Computed values

Within r²SCAN, germanium (Ge) [Fd3̄m, no. 227] (under uniaxial compression along [110], all other stress components relaxed) is found to have a minimum Ge–Ge distance at maximum stress among atoms that are neighbors in the unstrained crystal of 2.39 Å and a longest Ge–Ge bond length at peak stress (bonds as defined in the unstrained crystal) of 2.44 Å.